We ran vdW-DF3-opt2 on Rb2HgF5 [P4/mmm, #123] and found that its heat of formation is -2.04 eV atom⁻¹.